DFT results

amorphous SiO2 with 4.1 OH per nm², carrying the product of O-H* + Ru(EtCp)(dmpd) → O-Ru(EtCp)* + Hdmpd, reaction Ru(EtCp)* + H2 → RuH(EtCp)* + H* (with that H on an atom that held the fragment), 1.45 nm² cell, gas at 10 Pa | transition-state theory on r²SCAN+rVV10 (remark: not checked against measurements; one patch of a glass that a learned potential made; the precursor's own reaction is doubtful; the product can fall back, so it assumes a further step that takes 1 s; the product is barely a minimum; the reference surface isn't in its lowest form; the reference surface relaxed to a lower form; the slab has a lower form) | log10 of the net rate per site in s⁻¹ at 150 °C, ignoring competing reactions -16.5 | log10 of the net rate per site in s⁻¹ at 250 °C, ignoring competing reactions -15.4 | log10 of the net rate per site in s⁻¹ at 350 °C, ignoring competing reactions -14.6 | log10 of the net rate per site in s⁻¹ at 450 °C, ignoring competing reactions -14.1